Simulation summary

[PBE0-D3(BJ)//ωB97X-D3(BJ)] the gas-phase dissociative ionization e⁻ + InCl2(OPh) → InCl(OPh)⁺ (rearranged) + Cl + 2 e⁻ (remark: not checked against measurements): reaction threshold energy from thermochemistry at 0 K = 11.03 eV
[PBE0-D3(BJ)//ωB97X-D3(BJ)] gas-phase negative ion formation via e⁻ + TaO(OH)3 → Ta(OH)3⁻ + O (remark: not checked against measurements): reaction threshold energy from thermochemistry at 0 K = 7.99 eV
[B2GP-PLYP-D3(BJ)//ωB97X-D3(BJ)] gas-phase dissociative electron attachment e⁻ + YMe2 → YMe + CH3⁻ (remark: not checked against measurements): reaction threshold energy from thermochemistry at 0 K = 2.37 eV
[r²SCAN-D4//ωB97X-D3(BJ)] gas-phase ion-pair formation e⁻ + Si(SiMe3)F3 → Si(SiMe3)F2⁺ + F⁻ + e⁻ (remark: not checked against measurements): reaction threshold energy from thermochemistry at 0 K = 10.27 eV
[r²SCAN-D4//ωB97X-D3(BJ)] electron-impact ion-pair formation from gas-phase Hf(SiCl3)Cl3 giving rearranged Hf(SiCl3)Cl2⁺ and Cl⁻ (remark: not checked against measurements): reaction threshold energy from thermochemistry at 0 K = 7.97 eV
[r²SCAN-D4//ωB97X-D3(BJ)] gas-phase negative ion formation via e⁻ + GeH2I → GeH2⁻ + I (remark: not checked against measurements): reaction threshold energy from thermochemistry at 0 K = 0.80 eV
[ωB97M-V//ωB97X-D3(BJ)] gas-phase dissociative electron attachment e⁻ + SiCl(NHMe) → Si(NHMe) + Cl⁻ (remark: not checked against measurements): reaction threshold energy from thermochemistry at 0 K = 1.03 eV
[ωB97M-V//ωB97X-D3(BJ)] the gas-phase dissociative ionization e⁻ + TaF5(AsH3) → TaF4(AsH3) + F⁺ + 2 e⁻ (remark: not checked against measurements): reaction threshold energy from thermochemistry at 0 K = 23.56 eV
[CCSD(T)//ωB97X-D3(BJ)] the gas-phase dissociative electron attachment e⁻ + NbO(OH)3 → NbO(OH)2 + OH⁻ (remark: not checked against measurements): reaction threshold energy from thermochemistry at 0 K = 3.34 eV
[PBE0-D3(BJ)//ωB97X-D3(BJ)] dissociative electron attachment to gas-phase ZnCl(NiPr2) forming NiPr2⁻ and ZnCl (remark: not checked against measurements): reaction threshold energy from thermochemistry at 0 K = 2.24 eV
[ωB97M-V//ωB97X-D3(BJ)] the gas-phase dissociative ionization e⁻ + Co(SiH3)(CO)4 → Co(CO)4⁺ + SiH3 + 2 e⁻ (remark: not checked against measurements; far from the other functionals; the double hybrid and the other functionals disagree; a ground state's spin is unsure): reaction threshold energy from thermochemistry at 0 K = 9.32 eV
[r²SCAN-D4//ωB97X-D3(BJ)] the gas-phase dissociative ionization e⁻ + YCl2(NEtMe) → YCl2 + NEtMe⁺ (rearranged) + 2 e⁻ (remark: not checked against measurements): reaction threshold energy from thermochemistry at 0 K = 8.97 eV
[CCSD(T)//ωB97X-D3(BJ)] gas-phase ion-pair formation e⁻ + BEt2Cl → BEtCl⁺ + C2H5⁻ + e⁻ (remark: not checked against measurements): reaction threshold energy from thermochemistry at 0 K = 11.15 eV
[CCSD(T)//ωB97X-D3(BJ)] gas-phase negative ion formation via e⁻ + FCN → CN⁻ + F, parent molecule: cyanogen fluoride (remark: not checked against measurements): reaction threshold energy from thermochemistry at 0 K = 1.33 eV
[ωB97M-V//ωB97X-D3(BJ)] gas-phase ion-pair formation e⁻ + NiCl2(cod) → NiCl2⁻ + cod⁺ + e⁻, cod: 1,5-cyclooctadiene (remark: not checked against measurements): reaction threshold energy from thermochemistry at 0 K = 6.84 eV
[ωB97M-V//ωB97X-D3(BJ)] gas-phase negative ion formation via e⁻ + SiH2I → SiH2⁻ + I (remark: not checked against measurements): reaction threshold energy from thermochemistry at 0 K = 1.12 eV
[CCSD(T)//ωB97X-D3(BJ)] gas-phase dissociative ionization e⁻ + GaMe2(nPr) → GaMe2 + nPr⁺ (rearranged) + 2 e⁻ (remark: not checked against measurements): reaction threshold energy from thermochemistry at 0 K = 10.41 eV
[PBE0-D3(BJ)//ωB97X-D3(BJ)] gas-phase dissociative electron attachment e⁻ + GeMe3(NHtBu) → GeMe2(NHtBu) + CH3⁻ (remark: not checked against measurements): reaction threshold energy from thermochemistry at 0 K = 3.26 eV
[B2GP-PLYP-D3(BJ)//ωB97X-D3(BJ)] the gas-phase dissociative ionization e⁻ + AuCl(PF3) → AuCl⁺ + PF3 + 2 e⁻ (remark: not checked against measurements): reaction threshold energy from thermochemistry at 0 K = 12.85 eV
[r²SCAN-D4//ωB97X-D3(BJ)] gas-phase dissociative ionization e⁻ + SiEtCl3 → SiCl3 + C2H5⁺ + 2 e⁻ (remark: not checked against measurements): reaction threshold energy from thermochemistry at 0 K = 11.78 eV
[CCSD(T)//ωB97X-D3(BJ)] the gas-phase ion-pair formation e⁻ + AlH(OtBu) → Al(OtBu)⁺ + H⁻ + e⁻ (remark: not checked against measurements): reaction threshold energy from thermochemistry at 0 K = 9.21 eV
[CCSD(T)//ωB97X-D3(BJ)] dissociative electron capture by gaseous Si(SiH3)F2 to form the SiF2⁻ anion and neutral SiH3 (remark: not checked against measurements): reaction threshold energy from thermochemistry at 0 K = 0.90 eV
[PBE0-D3(BJ)//ωB97X-D3(BJ)] electron-impact ion-pair formation from gas-phase CCl2I2 giving CCl2I⁺ and I⁻ (remark: not checked against measurements): reaction threshold energy from thermochemistry at 0 K = 6.37 eV
[PBE0-D3(BJ)//ωB97X-D3(BJ)] the gas-phase dissociative electron attachment e⁻ + Ta(O)Me → TaMe⁻ + O (remark: not checked against measurements): reaction threshold energy from thermochemistry at 0 K = 7.30 eV